Calculated properties

| formula | space group | case | functional | remark | result |
|---|---|---|---|---|---|
| adsorbed CH3NCCH on Sc–Si-terminated ScSi(010) (lattice constants ordered c < a < b) | - | - | r2SCAN+rVV10//rev-vdW-DF2 | the same calculation in rev-vdW-DF2 missed its lab check | E_f [CH4(g)/NH3(g)/H2(g) reference] 3.04 eV |
| aqueous cleavage of the Hf-O bond of Hf(OH)3-OY(OH)2(H2O) (a cluster model of doped or mixed HfO2) by F⁻ | - | 3 additional explicit water molecules, 1 M etchant, pathway in which the metal first binds the incoming group | r2SCAN-D4/SMD//B3LYP-D4 | this method missed its lab check; the change with temperature is unreliable; the metal has fewer neighbors than in many solids, so may react far more easily than its film; the metal may hold too few waters; ωB97M-V's barriers on metals are below measured ones; forms with a further bridge, which can be much lower, were left out | log10 of the reaction rate per bond in 1/s from the Eyring equation at 80 °C with 1 M etchant 5.2 |
| a-In–Ga–Zn–O with cation ratio In:Ga:Zn = 2:2:1 | - | O atom (bonded to 2 In and 1 Ga; 3.18 Å from the defect) at interstitial H (charge -1; as H on metal; nearest metals Ga at 1.8 Å, In at 2.0 Å, In at 2.7 Å, In at 3.0 Å and Ga at 3.0 Å) | LAK on r2SCAN geometries | such values missed their lab check; a learned potential made the glass; usually not the lowest form at this charge | ¹⁷O NMR quadrupolar coupling parameter C_Q 4.60 MHz |
| rutile SnO2 | P42/mnm, no. 136 | Ru incorporated on the Sn sublattice, lowest-energy structure taken separately for each charge | DD-r2SCAN | the supercell may bias an open shell's anisotropy; not checked against measurements | P_min (q = +1, EF at VBM), lowest principal value of the elastic dipole tensor Pij (P > 0 for expansion) -9.7 eV; intermediate principal value of the elastic dipole tensor (positive = expansive) for charge state +1, Fermi level at the VBM -8.1 eV; elastic dipole tensor, max. principal value (q = +1, EF at VBM, > 0 for expansion) -4.3 eV |
| the gas-phase dissociative ionization e⁻ + Si(NH2)4 → Si(NH2)3 + NH2⁺ + 2 e⁻ | - | - | r2SCAN-D4//ωB97X-D3(BJ) | not checked against measurements | 0 K thermochemical limit for the reaction 15.62 eV |
| bare (0001)-oriented ruthenium surface | - | F atom (in F3S; bonded to S; one of 3 alike) of reacted SF6 (split into F3S (on Ru) and 3 × F (on Ru)), at a coverage of 0.99/nm² | PBEsol ΔSCF on r2SCAN+rVV10 geometries | not checked against measurements; other products may be lower | ΔBE(F 1s) vs. F bonded to S in SF6(g) (adsorbate-free surface work function Φ added) -3.58 eV |
| MgH⁻ formation by dissociative electron capture in gaseous MgH(vinyl) with loss of a C2H3 radical | - | - | PBE0-D3(BJ)//ωB97X-D3(BJ) | not checked against measurements | 0 K thermochemical limit for the reaction 2.10 eV |
| reaction Ta((CH3)3CN)(N(CH3)2)(NH3)* → Ta((CH3)3CN)(NH3)* + N(CH3)2* on N-terminated ε-TaN(10-11) | - | - | rev-vdW-DF2 | - | length of the breaking Ta-N bond in the transition state 3.37 angstrom; abs(ν_imag) at the TS, rigid slab 67 1/cm; net charge on the adsorbate at the saddle point (Bader partitioning) -0.41 e; ZPE correction to the forward barrier -0.04 eV |
| monoclinic InGaZnO4 | P2/m, no. 10 | N interstitial defect, cation-ordered cell, lowest-energy image of the migration path | r2SCAN | a rival form or path lies close; not checked against measurements | relaxation volume for q = -1, EF at the VBM 9.8 Å3; relaxation volume (charge state -1, electron reservoir at the CBM) 6.6 Å3 |
| bare Mo(110) | - | B atom (in BH2; bonded to 2 H, and to 4 Mo of the surface) of the adsorbed product of the step BH3 → BH2* + H*, coverage 0.89 per nm² | r2SCAN on r2SCAN+rVV10 geometries | the product may have lower forms | ground-state QTAIM charge of B 0.40 e; Bader charge of B with the core hole (hole charge included) -0.91 e; Bader electrons gained by the adsorbate upon core-hole creation (overestimates the charge transfer) 1.10 |
| interstitial O in amorphous In-Ga-O with an In/Ga atomic ratio of 3/1 | - | charge -1, with O bonded to In at 2.15 Å, In at 2.21 Å, In at 2.29 Å, In at 2.63 Å | r2SCAN | a learned potential made the glass | atoms-in-molecules (AIM) charge on that oxygen atom -0.99 e |
| process ScCl3(OH2)(g) + e⁻ → ScCl2(OH2)(g) + Cl⁺(g) + 2e⁻ | - | - | B2GP-PLYP-D3(BJ)//ωB97X-D3(BJ) | not checked against measurements | 0 K thermochemical limit for the reaction 18.17 eV |